| crystal | case | theory | remark | result |
|---|---|---|---|---|
| wurtzite Al0.83Sc0.17N with Gd on 2.08% of the cation sites | stress-free, one quasi-random Al39Sc8GdN48 cell, uniform polarization reversal through the layered hexagonal structure | DFT-r2SCAN | - | spontaneous polarization (half the charge switched along c) 122.8 μC/cm² |
| bare W(110) | ordered monolayer of the amine C4H11N (R-NH2 → RNH2*, R = butyl), 3.54 molecules per nm², 1 per cell | optB88-vdW on rev-vdW-DF2 geometries | not checked against measurements; noisy by about 0.05 eV | work function of the uncoated surface 5.05 eV |